Calculated properties

ruthenium aluminide in Pm3̄m, [010]-oriented step edge on the aluminum-terminated (100) face, single-height step on vicinal (301) with 8.9 Å wide terraces, no reconstruction, PBEsol lowest-energy edge at midpoint chemical potentials, minimum coordination number 6 at Al, 0.5 extra Al atoms per repeat unit with respect to the bulk and terraces, average for Al sites with coordination number 9 within 3.09 Å by GGA-PBEsol -> atomic shift from the bulk-truncated position perpendicular to the vicinal plane (positive toward the vacuum) -0.18 Å, average bond length change relative to bulk -2.3 %
copper dialuminide in I4/mcm, O_i–O_i defect pair, θ-phase supercell with 96 lattice sites by RPBE on rescaled r2SCAN geometries (remark: not checked against measurements; only an order of magnitude, with no vibrational entropy) -> common logarithm of the equilibrium pair formation constant at 100 °C (pairs over the product of unbound solutes, each normalised per host atom, at infinite dilution) 5.6, common logarithm of the equilibrium pair formation constant at 400 °C (pairs over the product of unbound solutes, each normalised per host atom, at infinite dilution) 3.3
a-InGaZnO₄ (low density, 4.75 g/cc), O atom (bonded to 1 In, 1 Ga and 1 Zn at 1.86 to 2.15 Å), quenched, defect-free, sample ID 1 by LAK on r2SCAN geometries (remark: such values missed their lab check; a learned potential made the glass) -> ¹⁷O C_Q -2.21 MHz
bare Cu(111), ordered monolayer of the thiol C4H10S (R-SH → RS* + ½ H2, R = butyl), 5.21 molecules per nm², 2 per cell by BEEF-vdW on rev-vdW-DF2 geometries (remark: this kind of calculation missed its lab check; without the metal adatoms that real thiolates bind; such changes were mostly too negative) -> ΔΦ -1.28 eV
the reaction WOF4* + SiH3* → WOF3* + SiH3F* on Si-terminated tetragonal WSi2(112) by optB88-vdW//rev-vdW-DF2 (remark: the same calculation in rev-vdW-DF2 missed its lab check; the path may rise further; only an estimate, as no saddle converged) -> transition-state energy relative to the separately adsorbed reactants 0.28 eV
breakdown of Al(CH₃)₂ already adsorbed on ruthenium (101̄5) into Al(CH₃)* and CH₃* by harmonic transition-state theory on r2SCAN+rVV10//rev-vdW-DF2 (remark: the same calculation in rev-vdW-DF2 missed its lab check on barriers) -> lg(k_fwd/s⁻¹) at 200 °C 12.4, lg(k_fwd/s⁻¹) at 300 °C 12.5, lg(k_fwd/s⁻¹) at 400 °C 12.5, log10 of the reverse rate coefficient in s⁻¹ per surface site at 300 °C, for unit coverages of the reacting species 7.6
amorphous HfO2 with 6.7 OH per nm², reaction O-H* + Hf(NMe2)4 → O-Hf(NMe2)3* + HNMe2 (Hf(NMe2)4 = tetrakis(dimethylamido)hafnium) at a full inhibitor layer of 1,3-dimethylimidazol-2-ylidene (bound by IMe + H* → C5H9N2*; 0.8 per nm²), 1.19 nm² cell by r2SCAN+rVV10 (remark: not checked against measurements; crowded by its periodic images; one patch of a glass that a learned potential made) -> activation energy Ea referenced to the adsorbed state 0.12 eV
Lu-doped wurtzite GaN with Lu on 33.3% of cation sites, (0001) film, -2% biaxial strain, one Ga₃₂Lu₁₆N₄₈ SQS by r2SCAN+rVV10 -> effective CN of Ga 4.0, mean bond distance of Ga to its bonded neighbours 1.954 Å, effective CN of Lu 4.0, mean bond distance of Lu to its bonded neighbours 2.152 Å, effective CN of N 3.7, mean bond distance of N to its bonded neighbours 1.997 Å
gas-phase dissociative electron attachment e⁻ + ZrCpF → ZrF + Cp⁻ by CCSD(T)//ωB97X-D3(BJ) (remark: not checked against measurements; a ground state's spin is unsure) -> 0 K thermochemical limit for the reaction 2.79 eV
Ir(hfac)(CO) adsorbed on Ir(111), hfac: hexafluoroacetylacetonate by rev-vdW-DF2 -> q_ads (Bader) -0.54 e, work-function difference between the surface with and without the adsorbate, one adsorbate per 1.61 nm² 0.09 eV, harmonic ν_max of the adsorbate 2989 1/cm
the gas-phase dissociative electron attachment e⁻ + S2F2 → SF⁻ + SF, parent molecule: disulfur difluoride by B2GP-PLYP-D3(BJ)//ωB97X-D3(BJ) (remark: not checked against measurements) -> 0 K thermochemical limit for the reaction 1.04 eV
low-k organosilicate glass (SiCOH) with a 1:1 CH3:Si ratio (Si₂₂C₂₂O₃₃H₆₆ supercell), reaction Si-CH3 + HCl → Si-Cl + CH4 of one molecule with one Si-CH3 bond, for one 1.85 Å Si–C bond selected for low transition-state energy, attacked Si coordinated by 2 O and 2 C, leaving C by 3 H and 1 Si, at 111°, 111° and 113° to the breaking bond by r2SCAN+rVV10 (remark: not checked against measurements; the glass is a bond-switching model) -> energy of the pre-reaction complex relative to the gas-phase molecule and the bare glass -0.35 eV
aluminum nitride, P(N) defect, charge +1, spin 1/2, about C3v symmetry, nucleus: N with 4 Al at 1.88 to 1.91 Å, 3.15 Å from the atom with the most spin, mean of 3 alike by r2SCAN on HSE06 geometries (remark: in a test radical the isotropic part was over 25% off the all-electron value) -> ¹⁴N Fermi contact hyperfine constant 5.17 MHz, ¹⁴N dipolar HFCC A_dip (A∥ = A_iso + 2A_dip) 2.62 MHz
Ca + Tl system (two neutral atoms in free space), lowest-lying state found, classical elastic scattering, repulsive part of the interaction, vs. relative kinetic energy by scalar-relativistic CCSD(T) (remark: not checked against measurements) -> elastic momentum-transfer cross section Qm at 100 eV 4.92 Å², elastic momentum-transfer cross section Qm at 300 eV 2.96 Å², elastic momentum-transfer cross section Qm at 1000 eV 1.60 Å², elastic momentum-transfer cross section Qm at 3000 eV 0.833 Å²
gaseous Rh(CH2CHCH2)3, 10 Pa in N₂ carrier gas at 100 Pa by unimolecular rate theory on CCSD(T)//PBE0-D3(BJ) (remark: the same calculation in ωB97M-V missed its lab check on main-group rates; faster routes may be missing) -> common logarithm of the total one-step unimolecular decomposition rate constant, in s⁻¹, at 100 °C -12.1, common logarithm of the total one-step unimolecular decomposition rate constant, in s⁻¹, at 200 °C -5.3, common logarithm of the total one-step unimolecular decomposition rate constant, in s⁻¹, at 300 °C -1.0, common logarithm of the total one-step unimolecular decomposition rate constant, in s⁻¹, at 400 °C 2.1, temperature at which the total single-step unimolecular decomposition rate constant reaches 0.01 s⁻¹ 275 °C
180° polarization domain wall on (101̄0) in wurtzite-structure Al₀.₄₁₇In₀.₅₈₃N, IDB* zigzag inversion boundary, a single random decoration of 216 lattice sites by PBEsol on r2SCAN+rVV10 geometries (remark: not checked against measurements; the path didn't fully converge) -> mean energy barrier for one-step propagation of a planar domain wall 478 mJ/m²
Zn(N(CH3)2) adsorbed on Mo(110) by rev-vdW-DF2 -> q_ads (Bader) -0.36 e, work-function difference between the surface with and without the adsorbate, one adsorbate per 1.12 nm² -0.57 eV, harmonic ν_max of the adsorbate 2970 1/cm
boron carbide in Cm, Tiᵢ defect by r²SCAN -> nearest-neighbour distance dNN of Ti (neighbour: C), charge +4 1.92 Å, nearest-neighbour distance dNN of Ti (neighbour: B), charge +3 2.07 Å, nearest-neighbour distance dNN of Ti (neighbour: B), charge +2 2.01 Å, nearest-neighbour distance dNN of Ti (neighbour: B), charge +1 1.99 Å, nearest-neighbour distance dNN of Ti (neighbour: B), charge -1 1.95 Å, nearest-neighbour distance dNN of Ti (neighbour: B), charge -2 2.01 Å
reaction Ti(HN(CH3)2)(N(CH3)2)(NH2)* → Ti(N(CH3)2)(NH2)* + HN(CH3)2* on N/Ti-terminated TiN(100) by harmonic transition-state theory on optB88-vdW//rev-vdW-DF2 (remark: the same calculation in rev-vdW-DF2 missed its lab check on barriers) -> lg(k_fwd/s⁻¹) at 200 °C 7.9, lg(k_fwd/s⁻¹) at 300 °C 9.0, lg(k_fwd/s⁻¹) at 400 °C 9.7, log10 of the reverse rate coefficient in s⁻¹ per surface site at 300 °C, for unit coverages of the reacting species 8.1
the gas-phase dissociation Sn(NH2)2 → Sn(NH2) + NH2 by B2GP-PLYP-D3(BJ)//ωB97X-D3(BJ) (remark: not checked against measurements) -> BDE at 0 K 3.21 eV
GaN (gallium mononitride), Tc dopant on a Ga site, spin state with total moment 1 μB for defect charge +1 and 0 μB for defect charge 0 by r²SCAN (remark: this method missed its lab check) -> charge-state transition level (0/+1) referenced to the VBM 1.97 eV, charge-state transition level (0/+1) under the CBM 0.40 eV
Mo(CH3NCH2)(N(CH3)2)3 adsorbed on Si-terminated hexagonal MoSi2(10-11) by r2SCAN+rVV10//rev-vdW-DF2 (remark: the same calculation in rev-vdW-DF2 missed its lab check; some starts fell apart, so it may be short-lived) -> formation energy relative to Mo(s), CH₄(g), NH₃(g) and H₂(g) 7.29 eV
methylated amorphous SiO₂ as a model for SiOCH, with 2.8 Si–CH₃ nm⁻² and 1.4 OH nm⁻², reaction O-H* + Ru(EtCp)2 → O-Ru(EtCp)* + EtCpH (Ru(EtCp)2 = bis(ethylcyclopentadienyl)ruthenium) at a full inhibitor layer of pivalic acid (bound by tBuCOOH + OH* → C5H9O2* + H2O; 0.7 per nm²), 1.45 nm² surface unit cell, gas-phase pressure of 10 Pa by transition-state theory on ωB97M-V//r2SCAN+rVV10 (remark: not checked against measurements; one patch of a glass that a learned potential made; the slab may have a lower form; with estimated vibrations) -> activation energy for reaction out of the adsorbed state from the Arrhenius equation at 250 °C 2.73 eV, log10(k/s⁻¹) from the adsorbed state at 250 °C -13.1, log10 of the reverse rate constant in s⁻¹ at 250 °C 6.7, Arrhenius-form activation energy for release of the gaseous product from the surface at 250 °C 1.13 eV, common logarithm of k_des in s⁻¹ for the volatile product at 250 °C 8.3, log10 of the reactive sticking probability at 250 °C -24.2
the CsCl-type RhAl(110) / 8 Cl atoms per nm² / CsCl-type RhAl(110) junction, listed from the bottom up, close-packed rows parallel by LAK + Landauer transport (remark: the same calculation in r2SCAN missed its lab check on sharp joins of pure metals; an idealized interface) -> RA product 19.7 fΩ m², 1 − T̄ (T̄ = mean electron transmission probability) 88.8 %, Landauer–Büttiker conductance per unit area 0.04506 ×10¹⁵ S/m²